Simulation summary

## wurtzite InN (P63mc), Ce on In's site
DD-RSH-CAM results
shortest Ce–N bond length, q = +1: 2.19 Å
displacement of Ce from the lattice site in charge state +1: 0.05 Å